Simulation summary

| crystal | system | functional | remark | isotropic HFCC of ²⁹Si [MHz] | axial component b of the ²⁹Si hyperfine tensor (A∥ = a + 2b) [MHz] |
|---|---|---|---|---|---|
| 4H-silicon carbide | complex of a substitutional S impurity at the C site and a vacancy on the C sublattice, 4H polytype, charge +1, spin 1/2, on the hexagonal site of C and the quasi-cubic site of C, about Cs symmetry, nucleus: Si with 2 C at 2.01 Å, 1 Si at 2.33 Å and 1 S at 2.44 Å, 2.66 Å from the atom with the most spin | r2SCAN on HSE06 geometries | the isotropic part lacks core polarization | 56.1 | -8.15 |